First-principles data

Task: estimate the r²SCAN+rVV10 result for SiMe3Cl adsorbed on amorphous Si3N4 with 4.3 F and 4.3 NH per nm² (coverage 0.86 per nm², intact) (remark: not checked against measurements; one small patch, and a learned potential made the glass; the surface is metastable, as it has a lower form).
Answer: ΔE_ads (negative means binding) -0.62 eV

Q: What does rev-vdW-DF2 give for CH3CH(CH3)NH2/Ni2Al3(10-11) (Al-terminated) (remark: this method missed its lab check)?
A: The binding energy to the surface (negative if bound) is -1.36 eV and the formation energy w.r.t. CH4(g) + NH3(g) + H2(g) is 0.72 eV.

Task: estimate the rev-vdW-DF2 result for Zr(CH3O)(MeCp)2(CH3) adsorbed on Si-terminated ZrSi2(021) (axes c < a < b) (remark: this method missed its lab check).
Answer: binding energy to the surface (negative if bound) -1.42 eV and formation energy (reference phases: Zr(s), CH4(g), H2O(g), H2(g)) 9.76 eV

Task: estimate the optB88-vdW//rev-vdW-DF2 result for Co(acac)3 adsorbed on Co/Si-terminated CoSi(100) precovered with 5.1 Cl per nm² (1.56 nm² cell, acac: acetylacetonate) (remark: the same calculation in rev-vdW-DF2 missed its lab check on clean surfaces).
Answer: binding energy to the surface (negative if bound) -0.96 eV

Q: What does RPBE//rev-vdW-DF2 give for Ru(EtCp)(dmpd) adsorbed on Ru(10-15) precovered with 1.2 (EtCp) per nm² (1.69 nm² cell, dmpd: 2,4-dimethylpentadienyl) (remark: the same calculation in rev-vdW-DF2 missed its lab check on clean surfaces)?
A: The binding energy to the surface (negative if bound) is -0.70 eV and the change in adsorption energy relative to the clean surface (positive = weaker binding) is 0.84 eV.

Q: What does optB88-vdW//rev-vdW-DF2 give for cyclic C(CO)CHCHCHCH adsorbed on the Pt(111) surface (remark: the same calculation in rev-vdW-DF2 missed its lab check)?
A: The binding energy to the surface (negative if bound) is -3.01 eV and the formation energy w.r.t. H2O(g) + CH4(g) + H2(g) is 6.05 eV.

Task: estimate the r²SCAN+rVV10//rev-vdW-DF2 result for CH3CH2CHCH2 adsorbed on the Ir (100) facet (remark: the same calculation in rev-vdW-DF2 missed its lab check).
Answer: binding energy to the surface (negative if bound) -2.07 eV and energy of formation from CH4(g) and H2(g) 1.83 eV

Task: estimate the r²SCAN+rVV10 result for hexafluorobutadiene adsorbed on bare hexagonal La2O3(0001) (non-dissociative adsorption, θ = 0.83 nm⁻²) (remark: not checked against measurements; at best metastable, as a reacted form is lower in r2SCAN+rVV10).
Answer: ΔE_ads (negative means binding) -1.98 eV

Task: estimate the RPBE-D3//r²SCAN+rVV10 result for NH2 adsorbed on fluorinated bixbyite In2O3(111), with 10.1 F per nm² (coverage 0.56 per nm², intact) (remark: not checked against measurements; a self-trapped state could be lower; the gap nearly closes, so it's sensitive to the cell and method; one of several forms of this termination; a bond of the surface opens).
Answer: ΔE_ads (negative means binding) -1.40 eV

Task: estimate the r²SCAN+rVV10//rev-vdW-DF2 result for the Cl adatom on Al/Rh-terminated RhAl(110) at an initial O coverage of 8.9 nm⁻² (in-plane cell area 1.01 nm²) (remark: the same calculation in rev-vdW-DF2 missed its lab check on clean surfaces; the surface itself rearranges; may include a further rebuilding of the surface).
Answer: binding energy to the surface (negative if bound) -3.90 eV and change in adsorption energy relative to the clean surface (positive = weaker binding) -0.21 eV

Task: estimate the rev-vdW-DF2//r²SCAN+rVV10 result for pyridine adsorbed on AlN(0001), with three F for every four top Al atoms (non-dissociative adsorption, θ = 1.00 nm⁻²) (remark: not checked against measurements; the slab has an unscreened polarization field; a bond of the surface opens).
Answer: ΔE_ads (negative means binding) -2.10 eV

Task: estimate the r²SCAN+rVV10 result for SiH2Cl2/Ge(111):H, with each top-layer Ge bonded to a single H (non-dissociative adsorption, θ = 0.80 nm⁻²) (remark: not checked against measurements).
Answer: ΔE_ads (negative means binding) -0.23 eV